First-principles data

Q: What does r²SCAN+rVV10 give for rhombohedral CaSrTe₂ in #166?
A: The mean Bader basin volume (Sr) is 20.3 Å³, the mean Bader basin volume (Ca) is 15.0 Å³ and the mean Bader basin volume (Te) is 51.2 Å³.

Q: What does r²SCAN give for trigonal Ga₂Au₂MgSc in #164?
A: The mean Bader basin volume (Sc) is 11.1 Å³, the mean Bader basin volume (Mg) is 6.3 Å³, the mean Bader basin volume (Au) is 27.8 Å³ and the mean Bader basin volume (Ga) is 17.3 Å³.